Simulation summary

| crystal | case | method | minimum Co–Co bond length [Å] | maximum Co–Co bond length [Å] | surface–adsorbate Co–C bond length [Å] | surface–adsorbate Co–O bond length [Å] |
|---|---|---|---|---|---|---|
| clean (0001) surface of cobalt | surface Co atom (bonded to 9 Co, and to C and O of the adsorbate; 0.1 Å above the adsorbate-free surface's top heavy atom) beside intact adsorbed MeCHO, coverage = 1.19/nm2 | r²SCAN+rVV10 | 2.42 | 2.56 | 1.99 | 2.06 |